Calculated properties

AuBa$_{2}$P in #166 was studied in PBEsol+D3, where its lowest zone-center optical phonon frequency (negative if imaginary) equals 66.52 cm^-1.

Within rVV10, silver tetrachloroaurate in #15 (+2% biaxial strain in the (001) plane, other dimensions held) is found to have a lowest zone-center optical phonon frequency (negative if imaginary) of 25.85 cm^-1.